* Zr2IBr3 (space group P21/m): r2SCAN+rVV10 cell volume per atom 27.6 Å3/atom
* LiBeVO4 (space group I212121): DFT-r2SCAN cell volume per atom 9.8 Å3/atom